First-principles data

Zr₂ZnC (R-3m) by PBEsol => direction-averaged ρλ 19.36 10⁻¹⁶ Ω m², ρ_0λ within the basal plane 15.86 10⁻¹⁶ Ω m², ρλ along the c-axis 34.70 10⁻¹⁶ Ω m², Poisson's ratio (Hill) 0.218, longitudinal sound velocity v_l (polycrystalline) 5.896 km s⁻¹, transverse sound velocity v_t of the polycrystalline aggregate 3.539 km s⁻¹
LaScGa2 (P4/mmm) by PBEsol => direction-averaged ρλ 18.03 10⁻¹⁶ Ω m², ρ_0λ within the basal plane 15.50 10⁻¹⁶ Ω m², ρλ along the c-axis 26.82 10⁻¹⁶ Ω m², Poisson's ratio (Hill) 0.284
TiRuGe (P-6m2) by PBEsol => direction-averaged ρλ 8.079 10⁻¹⁶ Ω m², ρ_0λ within the basal plane 8.965 10⁻¹⁶ Ω m², ρλ along the c-axis 6.745 10⁻¹⁶ Ω m², Poisson's ratio (Hill) 0.397, longitudinal sound velocity v_l (polycrystalline) 5.466 km s⁻¹, transverse sound velocity v_t of the polycrystalline aggregate 2.257 km s⁻¹
BaNiCu (P-6m2), on the lattice of BaNiZn by PBEsol => direction-averaged ρλ 17.48 10⁻¹⁶ Ω m², ρ_0λ within the basal plane 13.64 10⁻¹⁶ Ω m², ρλ along the c-axis 40.00 10⁻¹⁶ Ω m²
MgHfGa₂ (P4/mmm) by PBEsol => direction-averaged ρλ 12.82 10⁻¹⁶ Ω m², ρ_0λ within the basal plane 12.96 10⁻¹⁶ Ω m², ρλ along the c-axis 12.57 10⁻¹⁶ Ω m², Poisson's ratio (Hill) 0.233, longitudinal sound velocity v_l (polycrystalline) 4.617 km s⁻¹, transverse sound velocity v_t of the polycrystalline aggregate 2.723 km s⁻¹
BaCdCu (P-6m2) by PBEsol => direction-averaged ρλ 14.42 10⁻¹⁶ Ω m², ρ_0λ within the basal plane 13.07 10⁻¹⁶ Ω m², ρλ along the c-axis 18.18 10⁻¹⁶ Ω m², Poisson's ratio (Hill) 0.373, longitudinal sound velocity v_l (polycrystalline) 2.800 km s⁻¹, transverse sound velocity v_t of the polycrystalline aggregate 1.260 km s⁻¹
ZrTi₂Ru (P4/mmm) by PBEsol => direction-averaged ρλ 9.448 10⁻¹⁶ Ω m², ρ_0λ within the basal plane 8.054 10⁻¹⁶ Ω m², ρλ along the c-axis 14.46 10⁻¹⁶ Ω m², Poisson's ratio (Hill) 0.286, longitudinal sound velocity v_l (polycrystalline) 5.773 km s⁻¹, transverse sound velocity v_t of the polycrystalline aggregate 3.159 km s⁻¹
HfTiZnCu (P4mm) by PBEsol => direction-averaged ρλ 16.29 10⁻¹⁶ Ω m², ρ_0λ within the basal plane 13.53 10⁻¹⁶ Ω m², ρλ along the c-axis 27.55 10⁻¹⁶ Ω m², Poisson's ratio (Hill) 0.314, longitudinal sound velocity v_l (polycrystalline) 4.645 km s⁻¹, transverse sound velocity v_t of the polycrystalline aggregate 2.417 km s⁻¹
ZrGa₂Al (I-4m2) by PBEsol => direction-averaged ρλ 15.61 10⁻¹⁶ Ω m², ρ_0λ within the basal plane 14.94 10⁻¹⁶ Ω m², ρλ along the c-axis 17.17 10⁻¹⁶ Ω m², Poisson's ratio (Hill) 0.201, longitudinal sound velocity v_l (polycrystalline) 5.934 km s⁻¹, transverse sound velocity v_t of the polycrystalline aggregate 3.629 km s⁻¹
marcasite-type NiSb₂ by PBEsol (remark: doubtful: two programs disagree under PBEsol) => direction-averaged ρλ 13.29 10⁻¹⁶ Ω m²
Ni₃Si (I4/mmm), with the lattice vectors of Ni₃Ge by PBEsol => direction-averaged ρλ 8.745 10⁻¹⁶ Ω m², ρ_0λ within the basal plane 12.64 10⁻¹⁶ Ω m², ρλ along the c-axis 5.411 10⁻¹⁶ Ω m²
ZrNi₂Cu (P4/mmm) by PBEsol => direction-averaged ρλ 14.95 10⁻¹⁶ Ω m², ρ_0λ within the basal plane 12.04 10⁻¹⁶ Ω m², ρλ along the c-axis 28.90 10⁻¹⁶ Ω m², Poisson's ratio (Hill) 0.330, longitudinal sound velocity v_l (polycrystalline) 5.497 km s⁻¹, transverse sound velocity v_t of the polycrystalline aggregate 2.769 km s⁻¹
Lu2NO (R-3m) by PBEsol => direction-averaged ρλ 11.95 10⁻¹⁶ Ω m², ρ_0λ within the basal plane 11.27 10⁻¹⁶ Ω m², ρλ along the c-axis 13.60 10⁻¹⁶ Ω m², Poisson's ratio (Hill) 0.214, longitudinal sound velocity v_l (polycrystalline) 5.351 km s⁻¹, transverse sound velocity v_t of the polycrystalline aggregate 3.227 km s⁻¹
Ga₂TeSe (P4mm) by PBEsol => direction-averaged ρλ 11.97 10⁻¹⁶ Ω m², ρ_0λ within the basal plane 9.993 10⁻¹⁶ Ω m², ρλ along the c-axis 19.82 10⁻¹⁶ Ω m², Poisson's ratio (Hill) 0.335, longitudinal sound velocity v_l (polycrystalline) 3.431 km s⁻¹, transverse sound velocity v_t of the polycrystalline aggregate 1.709 km s⁻¹
AgZn₂Al (I-4m2) by PBEsol => direction-averaged ρλ 7.569 10⁻¹⁶ Ω m², ρ_0λ within the basal plane 7.121 10⁻¹⁶ Ω m², ρλ along the c-axis 8.660 10⁻¹⁶ Ω m², Poisson's ratio (Hill) 0.455
BaAuGe₂ (R-3m) by PBEsol => direction-averaged ρλ 20.11 10⁻¹⁶ Ω m², ρ_0λ within the basal plane 18.47 10⁻¹⁶ Ω m², ρλ along the c-axis 24.45 10⁻¹⁶ Ω m², Poisson's ratio (Hill) 0.323, longitudinal sound velocity v_l (polycrystalline) 3.387 km s⁻¹, transverse sound velocity v_t of the polycrystalline aggregate 1.732 km s⁻¹
Ti₂ZrNi (P4/mmm) by PBEsol => direction-averaged ρλ 11.11 10⁻¹⁶ Ω m², ρ_0λ within the basal plane 10.90 10⁻¹⁶ Ω m², ρλ along the c-axis 11.55 10⁻¹⁶ Ω m², Poisson's ratio (Hill) 0.311, longitudinal sound velocity v_l (polycrystalline) 5.686 km s⁻¹, transverse sound velocity v_t of the polycrystalline aggregate 2.978 km s⁻¹
ZrIrRhIn (I-4m2) by PBEsol => direction-averaged ρλ 16.21 10⁻¹⁶ Ω m², ρ_0λ within the basal plane 89.38 10⁻¹⁶ Ω m², ρλ along the c-axis 6.146 10⁻¹⁶ Ω m², Poisson's ratio (Hill) 0.311, longitudinal sound velocity v_l (polycrystalline) 5.045 km s⁻¹, transverse sound velocity v_t of the polycrystalline aggregate 2.641 km s⁻¹
Ta2CAs (R3m) by PBEsol => direction-averaged ρλ 10.03 10⁻¹⁶ Ω m², ρ_0λ within the basal plane 10.39 10⁻¹⁶ Ω m², ρλ along the c-axis 9.364 10⁻¹⁶ Ω m², Poisson's ratio (Hill) 0.268, longitudinal sound velocity v_l (polycrystalline) 5.533 km s⁻¹, transverse sound velocity v_t of the polycrystalline aggregate 3.116 km s⁻¹
CaSc₃ (P-6m2) by PBEsol => direction-averaged ρλ 21.09 10⁻¹⁶ Ω m², ρ_0λ within the basal plane 20.73 10⁻¹⁶ Ω m², ρλ along the c-axis 21.83 10⁻¹⁶ Ω m², Poisson's ratio (Hill) 0.284, longitudinal sound velocity v_l (polycrystalline) 5.015 km s⁻¹, transverse sound velocity v_t of the polycrystalline aggregate 2.753 km s⁻¹
ScZrIn (I4mm) by PBEsol => direction-averaged ρλ 15.58 10⁻¹⁶ Ω m², ρ_0λ within the basal plane 12.48 10⁻¹⁶ Ω m², ρλ along the c-axis 30.91 10⁻¹⁶ Ω m², Poisson's ratio (Hill) 0.293, longitudinal sound velocity v_l (polycrystalline) 4.743 km s⁻¹, transverse sound velocity v_t of the polycrystalline aggregate 2.568 km s⁻¹
VCu2 (P6/mmm) by PBEsol => direction-averaged ρλ 16.20 10⁻¹⁶ Ω m², ρ_0λ within the basal plane 33.64 10⁻¹⁶ Ω m², ρλ along the c-axis 7.954 10⁻¹⁶ Ω m², Poisson's ratio (Hill) 0.296, longitudinal sound velocity v_l (polycrystalline) 6.067 km s⁻¹, transverse sound velocity v_t of the polycrystalline aggregate 3.265 km s⁻¹
NbAgIn₂ (P4/mmm) by PBEsol => direction-averaged ρλ 20.96 10⁻¹⁶ Ω m², ρ_0λ within the basal plane 21.30 10⁻¹⁶ Ω m², ρλ along the c-axis 20.30 10⁻¹⁶ Ω m², Poisson's ratio (Hill) 0.302, longitudinal sound velocity v_l (polycrystalline) 4.524 km s⁻¹, transverse sound velocity v_t of the polycrystalline aggregate 2.409 km s⁻¹
MoRuNi₂ (I4/mmm) by PBEsol => direction-averaged ρλ 5.778 10⁻¹⁶ Ω m², ρ_0λ within the basal plane 5.675 10⁻¹⁶ Ω m², ρλ along the c-axis 5.995 10⁻¹⁶ Ω m², Poisson's ratio (Hill) 0.312, longitudinal sound velocity v_l (polycrystalline) 6.407 km s⁻¹, transverse sound velocity v_t of the polycrystalline aggregate 3.350 km s⁻¹
MgZrNi₂ (P4/mmm) by GAM => direction-averaged ρλ 9.156 10⁻¹⁶ Ω m², ρ_0λ within the basal plane 9.938 10⁻¹⁶ Ω m², ρλ along the c-axis 7.911 10⁻¹⁶ Ω m², Poisson's ratio (Hill) 0.285, longitudinal sound velocity v_l (polycrystalline) 5.086 km s⁻¹, transverse sound velocity v_t of the polycrystalline aggregate 2.789 km s⁻¹
Ag2ZnSn (I-4m2) by PBEsol => direction-averaged ρλ 9.471 10⁻¹⁶ Ω m², ρ_0λ within the basal plane 9.384 10⁻¹⁶ Ω m², Poisson's ratio (Hill) 0.445, longitudinal sound velocity v_l (polycrystalline) 3.346 km s⁻¹, transverse sound velocity v_t of the polycrystalline aggregate 1.054 km s⁻¹, θ_D^el 136.6 K
IrRh₂Zn (I-4m2) by PBEsol => direction-averaged ρλ 10.22 10⁻¹⁶ Ω m², ρ_0λ within the basal plane 9.291 10⁻¹⁶ Ω m², ρλ along the c-axis 12.76 10⁻¹⁶ Ω m², Poisson's ratio (Hill) 0.310, longitudinal sound velocity v_l (polycrystalline) 5.433 km s⁻¹, transverse sound velocity v_t of the polycrystalline aggregate 2.848 km s⁻¹
SrNiSi₂ (R-3m) by PBEsol => direction-averaged ρλ 16.64 10⁻¹⁶ Ω m², ρ_0λ within the basal plane 14.30 10⁻¹⁶ Ω m², ρλ along the c-axis 24.74 10⁻¹⁶ Ω m², Poisson's ratio (Hill) 0.251, longitudinal sound velocity v_l (polycrystalline) 5.865 km s⁻¹, transverse sound velocity v_t of the polycrystalline aggregate 3.380 km s⁻¹
HfTiGe2 (R-3m) by PBEsol => direction-averaged ρλ 35.22 10⁻¹⁶ Ω m², ρ_0λ within the basal plane 41.15 10⁻¹⁶ Ω m², ρλ along the c-axis 27.34 10⁻¹⁶ Ω m², Poisson's ratio (Hill) 0.347, longitudinal sound velocity v_l (polycrystalline) 4.551 km s⁻¹, transverse sound velocity v_t of the polycrystalline aggregate 2.204 km s⁻¹
PtIrAl2 (I-4m2) by PBEsol => direction-averaged ρλ 11.10 10⁻¹⁶ Ω m², ρ_0λ within the basal plane 10.73 10⁻¹⁶ Ω m², ρλ along the c-axis 11.91 10⁻¹⁶ Ω m², Poisson's ratio (Hill) 0.418
CaPdCuZn (R3m) by PBEsol => direction-averaged ρλ 10.94 10⁻¹⁶ Ω m², ρ_0λ within the basal plane 9.131 10⁻¹⁶ Ω m², ρλ along the c-axis 18.14 10⁻¹⁶ Ω m², Poisson's ratio (Hill) 0.292, longitudinal sound velocity v_l (polycrystalline) 3.947 km s⁻¹, transverse sound velocity v_t of the polycrystalline aggregate 2.140 km s⁻¹
Ni₂CuIn (P4/mmm), with the lattice vectors of Pd₂CuIn by PBEsol => direction-averaged ρλ 17.89 10⁻¹⁶ Ω m², ρ_0λ within the basal plane 23.17 10⁻¹⁶ Ω m², ρλ along the c-axis 12.29 10⁻¹⁶ Ω m²